Simulation summary

α-Al2O3 [R-3c], interstitial Co, charge +2, spin 3/2, about Ci symmetry, nucleus: Al with 6 O at 1.83 to 2.03 Å, 3.69 Å from the atom with the most spin, mean of 2 alike by DD-PBE0 on HSE06 geometries → quadrupole coupling eQVzz/h of ²⁷Al 2.72 MHz, net spin on the atom (in its Voronoi cell) 0.003 electrons
wurtzite AlN [P63mc], Ga on Al's site next to interstitial N, charge +2, spin 1/2, about C1 symmetry, nucleus: Al with 5 N at 1.85 to 2.27 Å, 1.94 Å from the atom with the most spin by HSE → quadrupole coupling eQVzz/h of ²⁷Al 17.8 MHz, field-gradient asymmetry η 0.21, net spin on the atom (in its Voronoi cell) 0.012 electrons, net p spin on the atom (in its PAW sphere) 0.003 electrons, net d spin on the atom (in its PAW sphere) 0.004 electrons